Calculated properties

Cd₁₂Zn₃SnSe₁₆ (#217) was studied in HSEsol, where its computed band gap Eg equals 1.07 eV.
K₄ZrTe₄ (#137) was studied in HSE06 hybrid DFT, where its computed direct band gap equals 2.93 eV.
Within r2SCAN+rVV10, BiSbS₃ (#62) is found to have a volume of 24.8 Å³ per atom.
CsUVO₆ (#14) was studied in r2SCAN meta-GGA, where its formation enthalpy equals -2.94 eV atom⁻¹.
Within DFT (PBEsol), Ba3MgIr2O9 (P63/mmc) is found to have a formation enthalpy of -2.03 eV atom⁻¹.
The Mgᵢ defect in fluorite-type cobalt disilicide (#225) was studied in r2SCAN meta-GGA, where its Mg–host binding energy for a single guest atom equals -1.45 eV, its insertion voltage V_ins (one Mg atom added) equals -0.72 V, its excess volume of the cell with one added Mg atom over the pristine cell equals 12.4 Å^3 and its M_tot(host cell + one Mg atom) − M_tot(host cell) equals 0.00 μ_B.
Zr2Be2In (P-3m1) was studied in r2SCAN meta-GGA, where its formation enthalpy equals 0.20 eV atom⁻¹.
Within r2SCAN meta-GGA, Fe₇Co (#187) is found to have a Wulff shape elongation of 1.08, an ECS flatness of 1, a relative area of the most exposed facet family in the Wulff construction of 49 %, a sphericity of the Wulff shape of 0.97 and an area fraction of {0001} facets in the Wulff shape of 0.0 %.